Calculated properties

Crystal, Space group, System, Functional, Remark, Result
intermetallic NiIr3, P4/mmm, -, r²SCAN, -, Curie temp. 62 K; mean-field critical temperature 69 K; Curie-Weiss temperature θ_CW 69 K; magnon bandwidth W 156 meV; spin-wave stiffness 745 meV Å²; exchange stiffness 2.4 pJ/m
intermetallic Ti4FeRh3, P4/mmm, -, r2SCAN + SOC, -, magnetocrystalline anisotropy constant -0.050 MJ/m³; magneto-crystalline anisotropy energy E_MCA -0.036 meV per magnetic atom
RuIrF6, R-3, -, r²SCAN, -, main component V_zz of the EFG tensor at Ir -1.60 ×10²¹ V/m²; asymmetry parameter η of the Ir EFG tensor 0.00
Cu2AuSiS4, I-42m, -, r²SCAN, -, absolute value of the nuclear quadrupole coupling constant of gold 135 MHz; highest zero-field quadrupole resonance frequency of the Au nuclei 67.6 MHz
Sr2MnSnO6, Fm-3m, -, r2SCAN + SOC, -, magnetocrystalline anisotropy constant -0.0082 MJ/m³; magneto-crystalline anisotropy energy E_MCA -0.0062 meV per magnetic atom
NpNCl, R-3m, 237Np Mössbauer spectrum, r2SCAN+rVV10, -, Np IS vs. NpAl2 -8 mm/s
barium silver neptunium sulfide (Ba2Ag2NpS5), C2/m, -, r2SCAN+rVV10, -, calculated band gap with SOC 0.71 eV
MgZr2Pt2, P4/mbm, -, r²SCAN, -, main component V_zz of the EFG tensor at Pt 26.9 ×10²¹ V/m²; asymmetry parameter η of the Pt EFG tensor 0.14
calcium titanium oxide (Ca2TiO4), I4/mmm, -, r²SCAN, -, electron effective mass including polaronic renormalisation 1.8 mₑ; hole polaron effective mass 4.6 mₑ
TlCrGeSe3, P2_1/m, -, r2SCAN + SOC, -, Cr orbital moment for magnetization along the b axis -0.002 μB; m_orb(Cr) for M ∥ [0.68 0 1] -0.003 μB
InSbO4 (indium antimonate), P2_1/c, "In_i, Δμ at the growth limit of lowest defect ΔH_f", r2SCAN with HSE06 band edges, further charges may be stable, formation energy at the VBM for charge state +1 1.08 eV
intermetallic Sc12AgAl3, P4/mmm, -, r²SCAN, -, Curie temp. 195 K
scandium cobalt silicide (Sc2Co2Si), Immm, -, r2SCAN + SOC, -, magnetocrystalline anisotropy constant 0.28 MJ/m³; magneto-crystalline anisotropy energy E_MCA 0.067 meV per magnetic atom
scandium hafnium titanium nitride (ScHf2TiN4), P2/m, -, r²SCAN, -, elastic stiffness constant C35 -4.3 GPa
MgFeTeO6, P312, -, r2SCAN+U, -, per-axis rms displacement of Mg atoms from equilibrium at 298 K 0.085 angstrom; per-axis rms displacement of Fe atoms from equilibrium at 298 K 0.066 angstrom; per-axis rms displacement of Te atoms from equilibrium at 298 K 0.061 angstrom; per-axis rms displacement of O atoms from equilibrium at 298 K 0.077 angstrom
intermetallic La6AuIn, I4/mmm, 197Au Mössbauer spectrum, r²SCAN, -, quadrupole splitting (QS) at the Au site -0.56 mm/s; main component V_zz of the EFG tensor at Au -5.29 ×10²¹ V/m²; asymmetry parameter η of the Au EFG tensor 0.00
intermetallic Rh2MnIn, Fm-3m, -, r2SCAN + SOC, -, orbital magnetic moment of rhodium with spins along [1 1 −1] 0.006 μB; orbital magnetic moment of manganese with spins along [1 1 −1] 0.020 μB; orbital magnetic moment of rhodium with spins along [1 −1 0] 0.009 μB; orbital magnetic moment of manganese with spins along [1 −1 0] 0.021 μB
NaMgIrH6, P-43m, -, r²SCAN, -, main component V_zz of the EFG tensor at Ir -2.80 ×10²¹ V/m²; asymmetry parameter η of the Ir EFG tensor 0.00; absolute value of the nuclear quadrupole coupling constant of iridium 55.2 MHz; highest zero-field quadrupole resonance frequency of the Ir nuclei 27.6 MHz
titanium carbide (Ti8C5), R-3m, -, r²SCAN, -, plasma frequency 2.34 eV; rms band velocity at the Fermi level 2.20 ×10⁵ m/s; interconnect figure of merit ρλ 22.6 ×10⁻¹⁶ Ω m²; lowest plasma frequency ω_p 0.69 eV; maximum Drude plasma frequency 2.83 eV; resistivity scaling figure of merit ρλ for the best axis 15.7 ×10⁻¹⁶ Ω m²
NaSr3PtO6, R-3c, -, HSE06, -, max abs(m) in Pt atomic spheres 0.43 μB; max abs(m) in O atomic spheres 0.12 μB
Fe3Co, P2/m, -, r2SCAN + SOC, -, magnetocrystalline anisotropy constant 0.049 MJ/m³; magneto-crystalline anisotropy energy E_MCA 0.0035 meV per magnetic atom; magnetic anisotropy field H_K 0.049 T; magnetic hardness parameter √(K/(μ₀M_s²)) 0.10; theoretical maximum energy product 95 kJ/m³
Nb4Mo3Ir, Pmmm, -, r²SCAN, -, main component V_zz of the EFG tensor at Ir 23.3 ×10²¹ V/m²; asymmetry parameter η of the Ir EFG tensor 0.23; absolute value of the nuclear quadrupole coupling constant of iridium 459 MHz; highest zero-field quadrupole resonance frequency of the Ir nuclei 232 MHz
LaIrAsO, P4/nmm, 193Ir Mössbauer spectrum, r²SCAN, -, quadrupole splitting (QS) at the Ir site 0.45 mm/s; main component V_zz of the EFG tensor at Ir 2.90 ×10²¹ V/m²; asymmetry parameter η of the Ir EFG tensor 0.00
Mo2C (010) deposited on BaSi2O5 (100), -, -, r2SCAN+rVV10, this method failed a lab check: work of separation, interfacial work of separation 0.68 J/m²